Computed values

crystal, space group, case, method, remark, result
HgAl2S4, I-4, "neutral Hg antisite on the S site (Hg_S), 35-atom cell", GAM, -, net spin magnetic moment per cell 1.999 μB; largest atomic spin magnetic moment 0.222 μB
LaTaGe, P4/nmm, -, optB88-vdW, doubtful: it includes the strain energy of another functional's geometry, formation energy -0.49 eV atom⁻¹
BeCu2I4, I-42m, "Zn atom occupying a Cu lattice site (Zn_Cu), 1 in 10", DD-r2SCANH, -, theoretical largest spacing between adjacent energy levels near the Fermi level 1.932 eV; theoretical occupied-unoccupied gap 1.587 eV; net spin magnetic moment per cell 1 μB; largest atomic spin magnetic moment 0.434 μB
LaPt4Pd, P6/mmm, -, WC, -, D(E) averaged from about 0.4 eV below to about 0.4 eV above EF 0.687 states/eV per atom